Computed values

1. tetragonal La1 Pd2 Sc1 (P4/mmm): MGGAC mean density of states in a window of roughly ±0.2 eV centred on EF 0.919 states/eV per atom, avg. Fermi velocity vF 4.290 10⁵ m/s
2. Ba3RuN3 (P63/m): PET-OMat-S (machine-learned potential) volume 23.9 Å³ per atom